First-principles data

When Ca2O(O2) [P2/c] is calculated with r2SCAN+rVV10, the volume is 12.9 Å³/atom.
We ran r2SCAN+rVV10 on MgZnGa2Al2Te2Se6 [C2] and found that its energy of formation is -0.83 eV/atom.
We ran r2SCAN on Zr2Ge3 [Pmmn] and found that its shear modulus is 74 GPa and its Young's modulus is 184 GPa.
When Er16Ru3Rh3Pt42 [R3m] is calculated with r2SCAN, the volume is 16.7 Å³/atom.
We ran r2SCAN on Ti2SnO5 [Pbam] and found that its volume is 12.4 Å³/atom.
When Li6AlTa24Se49 [C2/m] is calculated with r2SCAN+D4, the density is 7.82 g/cm³, the energy above competing phases is 55 meV/atom and the states at Fermi level is 0.30 per eV per atom.
We ran r2SCAN on the (101) facet of CsRb11(OCN)12 [C2] and found that its surface energy is 0.21 J/m2.
We ran r2SCAN+rVV10 on the (011) surface of Cu3BS3 [Pnma] (remark: perhaps lowered by a distortion) and found that its surface energy is 0.45 J/m2.
We ran r2SCAN on La7PmBi7IO32 [P1] (remark: 4f moments left out) and found that its net moment is 0.00 μB/atom.
We ran r2SCAN on the (021) facet of Na12Nb4O15(O2) [Cm] and found that its surface energy is 0.39 J/m2.
When the (0001) facet of HfTiPd6 [P63/mmc] is calculated with r2SCAN, the surface energy is 1.73 J/m2.
We ran HSE06 on K2Pd3S4 [Fmmm] and found that its computed least direct gap is 2.18 eV.
We ran r2SCAN on HgScHf2N2 [P63/mmc] and found that its volume is 14.8 Å³/atom.
We ran r2SCAN on Ti4Mo2Tc3 [P-3m1] and found that its energy of formation is -0.44 eV/atom.
When the (20-21) facet of beta-diniobium nitride is calculated with r2SCAN, the surface energy is 2.75 J/m2.
When Ba2GeSiBN [Imm2] is calculated with r2SCAN+rVV10, the volume is 24.6 Å³/atom.